thermal ALD of Ir on Ir(111) using sequential exposures to Ir(acac)(CO)2, O2 and CH3OH, doses: 10 Pa for 2 s then 100 Pa for 10 s then 100 Pa for 10 s, with 5 s purges, acac: acetylacetonate | a mean-field microkinetic model on optB88-vdW//rev-vdW-DF2 (worse than guessing on published processes) (remark: this model missed its lab check; the model has no sink for the precursor's carbon, so any that stays limits growth; self-limited growth) | net Ir loading per cycle at T = 300 °C: 2.1 atoms/nm²